{"compound": "orthorhombic Ta2VN5", "space_group": "Pbca, #61", "method": "r2SCAN meta-GGA", "calculated density [g cm⁻³]": 8.22, "energy relative to the most stable decomposition products [meV per atom]": 102, "atomization energy per atom [eV per atom]": 6.65}
{"compound": "orthorhombic CuGe2Sb3", "space_group": "Imm2, #44", "system": "spin-unpolarized", "method": "r2SCAN+rVV10", "calculated density [g cm⁻³]": 5.81, "atomization energy per atom [eV per atom]": 3.34, "DOS(E_F) [per eV per atom]": 0.112}
{"compound": "monoclinic Ba5CuC2O2", "space_group": "C2/m, #12", "method": "r2SCAN meta-GGA", "calculated density [g cm⁻³]": 4.90, "energy relative to the most stable decomposition products [meV per atom]": 68, "atomization energy per atom [eV per atom]": 4.59, "DOS(E_F) [per eV per atom]": 0.34}
{"compound": "spinel manganese orthotitanate", "space_group": "Fd-3m, #227", "method": "r2SCAN+U", "calculated density [g cm⁻³]": 4.53, "experimental value": "density 4.506 g/cm³ (β, cubic spinel, X-ray density)"}
{"compound": "orthorhombic Ag5Au3Si2", "space_group": "Cmcm, #63", "method": "r2SCAN meta-GGA", "calculated density [g cm⁻³]": 10.82, "energy relative to the most stable decomposition products [meV per atom]": 29, "atomization energy per atom [eV per atom]": 3.42, "DOS(E_F) [per eV per atom]": 0.24}
{"compound": "tetragonal Li2ZnS2", "space_group": "P-4m2, #115", "system": "spin-unpolarized", "method": "r2SCAN meta-GGA", "calculated density [g cm⁻³]": 2.81, "atomization energy per atom [eV per atom]": 3.30}
{"compound": "LaAu2InO4", "space_group": "P-1", "system": "no spin", "method": "r2SCAN meta-GGA", "calculated density [g cm⁻³]": 9.55, "atomization energy per atom [eV per atom]": 4.82, "DOS(E_F) [per eV per atom]": 0.059}
{"compound": "orthorhombic BiGaO3", "space_group": "Pnma, #62", "method": "r2SCAN meta-GGA", "calculated density [g cm⁻³]": 9.30, "energy relative to the most stable decomposition products [meV per atom]": 74, "atomization energy per atom [eV per atom]": 4.36}
{"compound": "tetragonal GaGe2Sb", "space_group": "I-42d, #122", "method": "r2SCAN+rVV10", "calculated density [g cm⁻³]": 5.44, "energy relative to the most stable decomposition products [meV per atom]": 109, "atomization energy per atom [eV per atom]": 3.47, "DOS(E_F) [per eV per atom]": 0.00}
{"compound": "fergusonite LuNbO4", "space_group": "C2/c", "method": "r2SCAN meta-GGA", "calculated density [g cm⁻³]": 7.75, "energy relative to the most stable decomposition products [meV per atom]": -105, "atomization energy per atom [eV per atom]": 7.11}
{"compound": "hexagonal BaAuAs", "space_group": "P63/mmc, #194", "method": "HSEsol", "calculated density [g cm⁻³]": 8.53, "energy relative to the most stable decomposition products [meV per atom]": -168}
{"compound": "tetragonal Mg3Sb2As4", "space_group": "I4122, #98", "method": "r2SCAN+rVV10", "calculated density [g cm⁻³]": 4.34, "energy relative to the most stable decomposition products [meV per atom]": 124, "atomization energy per atom [eV per atom]": 2.91}
{"compound": "tetragonal MnFeGa2", "space_group": "I4/mmm, #139", "method": "r2SCAN meta-GGA", "calculated density [g cm⁻³]": 7.73, "energy relative to the most stable decomposition products [meV per atom]": 7, "atomization energy per atom [eV per atom]": 3.57, "DOS(E_F) [per eV per atom]": 0.51}
{"compound": "rhombohedral MgZrS3", "space_group": "R-3, #148", "method": "r2SCAN meta-GGA", "calculated density [g cm⁻³]": 3.33, "energy relative to the most stable decomposition products [meV per atom]": 36, "atomization energy per atom [eV per atom]": 4.96}
{"compound": "triclinic KAl2SbO6", "space_group": "P1, #1", "method": "r2SCAN meta-GGA", "calculated density [g cm⁻³]": 4.40, "energy relative to the most stable decomposition products [meV per atom]": 12, "atomization energy per atom [eV per atom]": 5.30}
{"compound": "rhombohedral MgMnFe4O8", "space_group": "R3m, #160", "method": "r2SCAN+U", "calculated density [g cm⁻³]": 4.68}
{"compound": "ZnSbSe", "space_group": "R3m", "method": "r2SCAN+D4", "calculated density [g cm⁻³]": 5.64, "energy relative to the most stable decomposition products [meV per atom]": 375, "DOS(E_F) [per eV per atom]": 0.20}
{"compound": "cubic BaSrAlNbO6", "space_group": "F-43m, #216", "method": "r2SCAN meta-GGA", "calculated density [g cm⁻³]": 5.97, "energy relative to the most stable decomposition products [meV per atom]": 15, "atomization energy per atom [eV per atom]": 6.34}
{"compound": "trigonal BaPt2O5", "space_group": "P-3m1, #164", "method": "r2SCAN meta-GGA", "calculated density [g cm⁻³]": 8.91, "energy relative to the most stable decomposition products [meV per atom]": 57, "atomization energy per atom [eV per atom]": 4.71}
{"compound": "monoclinic Sn2VO6", "space_group": "C2/m, #12", "method": "r2SCAN+U+rVV10", "calculated density [g cm⁻³]": 5.82, "energy relative to the most stable decomposition products [meV per atom]": 273}
{"compound": "tetragonal Hg7BeSe8", "space_group": "P-42m, #111", "method": "r2SCAN+rVV10", "calculated density [g cm⁻³]": 7.82, "atomization energy per atom [eV per atom]": 2.22, "DOS(E_F) [per eV per atom]": 0.003}
{"compound": "rhombohedral MgPdInSb3", "space_group": "R3m, #160", "method": "r2SCAN+rVV10", "calculated density [g cm⁻³]": 6.32, "energy relative to the most stable decomposition products [meV per atom]": 77, "atomization energy per atom [eV per atom]": 3.20, "DOS(E_F) [per eV per atom]": 0.28}
{"compound": "cuprite (dicopper oxide)", "method": "r2SCAN+U", "calculated density [g cm⁻³]": 6.21, "experimental value": "density 6 g/cm³ (cubic, 298 K)"}
{"compound": "IrZn2Sb", "space_group": "P21", "method": "r2SCAN+rVV10", "calculated density [g cm⁻³]": 10.80, "energy relative to the most stable decomposition products [meV per atom]": 91, "atomization energy per atom [eV per atom]": 3.66, "DOS(E_F) [per eV per atom]": 0.30}